Computed values

We ran RPBE//rev-vdW-DF2 on the reaction IrCp(CO)2* + H* → Ir(CO)2* + CpH* on Ir(100) (remark: an adsorbate's ring lies on the surface, and has nearly left its metal; the path may rise further; only an estimate, as no saddle converged) and found that its E<sub>a</sub> relative to separately adsorbed reactants is 1.12 eV.